Simulation summary

1. (110)-oriented V$_{2}$FeGa surface (Ama2, no. 40), 5.6 Å thin film: r2SCAN (remark: doubtful) net magnetization 0.33 μ_B/atom
2. CdHg$_{2}$Zn$_{2}$Te$_{5}$ (P1, no. 1): HSE06 calculated widest DOS gap near the Fermi level E$_{F}$ 0.882 eV, calculated energy separation between the highest filled and lowest empty states 0.882 eV